Simulation summary

| Formula | Space group | Theory | Unscreened plasma energy of the conduction electrons [eV] | Smallest principal Drude plasma energy ħω_p [eV] | Lowest plasmon energy [eV] | Localised surface plasmon Q factor (−ε1/ε2) for 633 nm light | Total solar absorptance of an opaque surface [%] | T_lum (film thickness 10 nm) [%] |
|---|---|---|---|---|---|---|---|---|
| intermetallic Sc6Rh2Zn | Immm, orthorhombic | r²SCAN | 1.52 | 1.25 | 12.45 | 0.20 | 42 | 27 |